Calculated properties

Q: What does r2SCAN give for Cu4TiTe4 in I-42m (remark: doubtful)?
A: The hole mass (harmonic mean over directions) is 0.851 m_e.

Task: estimate the LDA result for RbKZnSn in P21/m ((001) in-plane biaxial strain of +3.6%).
Answer: volume 35 Å³/atom

Q: What does LDA give for PbLaNaSeTe2 in Cmcm?
A: The volume is 29 Å³/atom.

Task: estimate the MACE-MPA-0 (machine-learned potential) result for TiWP2 in P-3m1.
Answer: energy of formation -0.8 eV/atom

Task: estimate the PET-MAD-S 1.6 (machine-learned potential) result for ordered Sc0.4In0.2Al0.4N in R-3m.
Answer: shear modulus (Hill average) 151.6 GPa, Young's modulus (Hill average) 370.1 GPa, elastic constant C11 438.5 GPa, elastic constant C12 130.5 GPa, elastic constant C13 89.57 GPa and elastic constant C33 491.9 GPa

Q: What does PET-OMat-S+D3(BJ) (machine-learned potential) give for AgAlSnSe4 in I-4?
A: The energy of formation is -0.5 eV/atom.

Task: estimate the r2SCAN result for TiMo7 in P4/mmm (remark: without LO-TO splitting).
Answer: top optical phonon 299 cm-1

Task: estimate the HSE12 result for PdNi2Sn4 in R-3m (at 8 GPa).
Answer: volume 18 Å³/atom

Q: What does rVV10 give for 3R-niobium(IV) selenide in R3m (under uniaxial strain of -1% in the [11-20] direction) (remark: without LO-TO splitting)?
A: The top optical phonon is 267 cm-1.

Task: estimate the HSE06 result for ZrSi4C5 in I-4.
Answer: lowest optical phonon at the zone centre (negative if imaginary) 235.1 cm⁻¹

Q: What does HSE06 give for V6WSn in Pm-3?
A: The energy of formation is -0.1 eV/atom.

Q: What does PBEsol+DMFT give for VCrNi8 in P4/m?
A: The largest lasting moment of a d shell in the paramagnet is 1.001 μB, the largest instantaneous moment of a d shell is 2.348 μB and the mass enhancement of the quasiparticles is 1.665.

Q: What does PBEsol give for ordered Ba1.5Sr0.5BeAs2 in Cm?
A: The volume is 28 Å³/atom.

Task: estimate the HSE06 result for TiWGe in P4/nmm.
Answer: density of states within about 0.2 eV of the Fermi level 0.489 states/eV per atom

Task: estimate the HSE06 result for wurtz-stannite Cu2CdSiSe4 (under uniaxial strain of -1% in the [100] direction).
Answer: lattice constant a 7.964 Å, lattice constant b 6.896 Å, lattice constant c 6.609 Å, density 5.339 g/cm³, mean distance to the nearest neighbour 2.368 Å and shortest distance from Si to its first shell of neighbours 2.288 Å

Task: estimate the PBEsol result for ZrRhCo4 in F-43m.
Answer: lowest optical phonon at the zone centre (negative if imaginary) 136.3 cm⁻¹

Task: estimate the HSE06 result for TiNi5Sb in P4/mmm.
Answer: calculated band gap 0.0 eV

Task: estimate the WC result for Cs2Te5 in C2/m (remark: doubtful: it includes the strain energy of another functional's geometry).
Answer: energy of formation -0.6 eV/atom

Q: What does r²SCAN+D3(BJ)-ATM give for SbNbO4 in I41/a?
A: The energy of formation is -2.2 eV/atom.

Task: estimate the HSE12 result for ordered Ti0.5Hf0.5Zn2 in F-43m.
Answer: calculated band gap 0.0 eV

Q: What does r2SCAN give for LaAuPd2 in R3m?
A: The density is 10.56 g/cm³, the mean distance to the nearest neighbour is 2.770 Å, the lattice constant a is 4.581 Å, the lattice constant c is 14.24 Å and the mean distance from the Pd site to its first shell of neighbours is 2.854 Å.

Task: estimate the MS-B86bl result for cubic titanium(IV) carbide (under uniaxial strain of +0.5% in the [110] direction).
Answer: density of states within about 0.2 eV of the Fermi level 0.134 states/eV per atom, energy relative to the unstrained cell 0.277 meV/atom and uniaxial stress, positive in tension 2.128 GPa

Task: estimate the r2SCAN result for ordered Ba0.5Ca0.5Ge2O5 in P1.
Answer: energy of formation -2.2 eV/atom

Task: estimate the MACE-MPA-0 (machine-learned potential) result for TaSiP in P4/nmm.
Answer: shear modulus (Hill average) 93.53 GPa, Young's modulus (Hill average) 233.4 GPa, elastic constant C11 253.7 GPa, elastic constant C12 102.4 GPa, elastic constant C13 94.54 GPa and elastic constant C33 301.1 GPa